First-principles data

## NaSbF6 (space group Fm-3m), +3% uniaxial strain along [111], other dimensions held
r²SCAN results
remark: doubtful
smallest first-neighbour distance of sodium: 2.284 Å
longest Na–neighbour distance in the first coordination sphere: 2.284 Å